DFT results

Task: estimate the DFT (PBEsol) result for YScAlN3 in P3m1 (-1.6% biaxial strain in the (10-10) plane).
Answer: energy relative to the unstrained cell 7.880 meV/atom and mean in-plane stress, positive in tension -6.970 GPa

Task: estimate the DFT (PBE) result for BaSb₂ in No. 11 (-3% [010] uniaxial strain).
Answer: energy relative to the unstrained cell 4.866 meV/atom and uniaxial stress, positive in tension -1.363 GPa